Computed values

According to LDA, a 2D sheet of GeGa$_{2}$Te$_{4}$ (#160) (1L) (remark: doubtful: the k-mesh, or the interpolation on it, may be too coarse) has a density of states within about 0.2 eV of the Fermi energy of 0.217 states/eV per atom.
At the PBE level, a (100) slab of PtCu$_{6}$ (#12) (8.6-Å-thick slab) shows a density of states within about 0.2 eV of the Fermi energy of 0.369 states/eV per atom.